We ran HSE06 on the point defect W_Hf (13-fold site) in Hf₅Te₄ [No. 87] (sublattice concentration 1/15) and found that its substitution energy is 2.07 eV.
When a (110) slab of Mg₄ZnGa [No. 123] (thickness t = 6.9 Å) is calculated with PET-OMat-S (machine-learned potential), the surface energy is 0.61 J/m².
When a (010) slab of HfZr₂MoC₄ [No. 12] (thickness t = 4.8 Å) is calculated with HSE06, the density of states within about 0.2 eV of the Fermi level is 0.273 states/eV per atom.
When the (010) surface of La3PdGe3 [Imm2] (10.8 Å film) is calculated with r2SCAN+D3(BJ)-ATM, the work function is 3.53 eV.
When a (100) slab of Na₂InGaSe₄ [No. 82] (thickness t = 6.7 Å) is calculated with r2SCAN, the theoretical smallest direct gap is 1.694 eV.
We ran PBEsol on a (001) slab of monoclinic wolframite-type CuWO₄ [No. 13] (thickness t = 5.0 Å) (remark: not the ground state) and found that its net magnetic moment is 0.17 μB per atom.
When the point defect Si_In in Y₆In₂O [No. 225] (sublattice concentration 1/8) is calculated with HSE06, the density of states within about 0.4 eV of the Fermi level is 0.776 states/eV per atom.
When the point defect Sn_Hf (site 2 of 3) in Hf₃ZrS₇Se [No. 156] (sublattice concentration 1/12) is calculated with r2SCAN+rVV10+SOC (remark: doubtful: it includes the strain energy of another functional's geometry), the substitution energy is 4.13 eV.
We ran HSE06 on the point defect Pb_Si in Zr₂Si [No. 140] (sublattice concentration 1/8) and found that its density of states within about 0.4 eV of the Fermi level is 0.392 states/eV per atom.
When a (100) slab of NbPd₈ [No. 139] (thickness t = 12.4 Å) is calculated with r2SCAN, the work function is 4.71 eV.
When the point defect Se_Te (6-fold site) in Nb₃Te₄ [No. 176] (sublattice concentration 1/16) is calculated with r2SCAN, the lattice constant a is 10.78 Å, the lattice constant c is 3.629 Å, the mean distance from the doped site to its 6 nearest neighbours is 2.791 Å and the change in volume per atom is -1.515 %.
When the point defect W_Ta in TiSi₃TaC₅ [No. 156] (sublattice concentration 1/4) is calculated with PBEsol, the density of states within about 0.4 eV of the Fermi level is 0.190 states/eV per atom.
We ran HSE06 on Y₄Cu₂ZnGa [No. 166] and found that its density of states within about 0.4 eV of the Fermi level is 0.556 states/eV per atom.
We ran AM05 on AgCu₂Al₄ [No. 166] and found that its density of states within about 0.4 eV of the Fermi level is 0.292 states/eV per atom.
We ran r2SCAN on Ir₂Rh [No. 71] and found that its lattice constant a is 2.709 Å, its lattice constant b is 3.829 Å and its lattice constant c is 8.109 Å.
We ran HSE06 on a (001) slab of Ta₅Ru₆Pt [No. 71] (thickness t = 6.3 Å) and found that its theoretical band gap is 0.00 eV.